Calculations on K2(NH3)H2 (Cm) with r2SCAN+rVV10 shifted to the HSE06 gap yield a zero-frequency electronic refractive index of 1.57, a high-frequency relative permittivity of 2.47, a 589 nm refractive index of 1.61, a birefringence Δn at long wavelengths of 0.053, a birefringence value (Δn) at λ = 589 nm of 0.062 and an Abbe number of 22. With r2SCAN, we obtain for Ti2NbC3 (Pnma) an elastic constant C44 of 199 GPa, an elastic constant C55 of 227 GPa and an elastic constant C66 of 201 GPa. Calculations on BaTi2O5 (Pnma) with r2SCAN yield an elastic constant C44 of 80.6 GPa, an elastic constant C55 of 53.9 GPa and an elastic constant C66 of 71.1 GPa. Calculations on KIn3Br4 (P2/c) with r2SCAN+rVV10 yield an average Bader charge of K of 0.83 e, an average Bader charge of In of 0.69 e and an average Bader charge of Br of -0.73 e. With r2SCAN+rVV10, we obtain for Na3TlCe2Se6 (C2/m) an average volume per atom of 26.5 Å^3/atom. With r2SCAN, we obtain for Na6CoS4 (P6_3mc) a shear elastic modulus of 16.1 GPa, an E-modulus of 41.8 GPa, a Poisson's ratio of 0.30, a crystal density of 2.32 g/cc, a bulk modulus of elasticity of 34.5 GPa and a universal elastic anisotropy (AU) of 0.06. Calculations on YFe2Br8 (Cm) with r2SCAN+U+rVV10 yield an n-type DOS effective mass of 12 m_e, an effective density of states at the conduction band edge at room temperature of 1.1e+21 cm^-3, a splitting between the lowest CB and the next like-spin CB of 0.00 eV, a valence-band hole effective mass of 24 m_e, an effective hole mass for density of states calculations of 9.9 m_e and a VB effective density of states at room temperature of 7.8e+20 cm^-3. Calculations on Sc5Cu4Au (P4/mmm) with r2SCAN yield a ħω_p (intraband, unscreened) of 4.99 eV, a lowest unscreened intraband plasma energy over electric-field directions of 4.17 eV, a first (lowest) plasmon energy of 12.74 eV, a plasmonic quality factor −ε1/ε2 at 633 nm of 0.49, an opaque-surface solar absorptance α_sol of 40 % and a visible transmittance T_vis at a film thickness of 10 nm of 55 %. Calculations on AuRhF6 (R-3) with r2SCAN yield a ΔE_hull of 51 meV atom⁻¹, a cohesive energy Ec of 3.20 eV/atom, a crystal density of 6.61 g/cc and a formation energy with SOC of -1.441 eV/atom. Calculations on Ag2CrO4 (Fddd) with r2SCAN shifted to the HSE06 gap yield a real part of the refractive index for E ∥ a at 589 nm of 3.15, a refractive index nb at 589 nm of 2.70 and an index of refraction for c-polarized light (589 nm) of 2.91. With r2SCAN+rVV10, we obtain for KAgTeBr6 (P312) an average Bader charge of K of 0.85 e, an average Bader charge of Ag of 0.54 e, an average Bader charge of Te of 1.45 e and an average Bader charge of Br of -0.48 e. With r2SCAN+rVV10, we obtain for NaLi2TaSe4 (P-42m) an electron effective mass of 1.70 m_e. Calculations on RbNpTeSe (R3m) with r2SCAN+rVV10 yield a formation energy per atom of -1.58 eV/atom. Calculations on ordered ScHf0.5Ti0.5As2 (P2/m) with r2SCAN yield a maximum spin moment within an atomic sphere of 0.64 μB. With r2SCAN, we obtain for V2GeN (P6_3/mmc) a reflectivity (450 nm) of 47 %, a reflectivity (550 nm) of 49 %, a reflectivity (633 nm) of 56 % and a reflectivity (650 nm) of 58 %. Calculations on BaUON2 (P4/mmm) with HSE06 yield a computed E_gap of 1.44 eV.